DFT results

Formula & Case & Functional & Remark & Shortest bond from adsorbate Mo to surface Mo [Å] & Shortest bond from adsorbate O to surface Mo [Å] & Longest Mo-Cl bond length within the adsorbate [Å] & Longest Mo-O bond length within the adsorbate [Å] \\
\hline
MoO2Cl2 on NH-precovered Mo(110) (10.7 NH/nm²) & in-plane cell area 1.12 nm² & rev-vdW-DF2 & the layer rearranges into a higher form than its reference, and a lower one may exist & 2.62 & 2.08 & 2.42 & 2.11 \\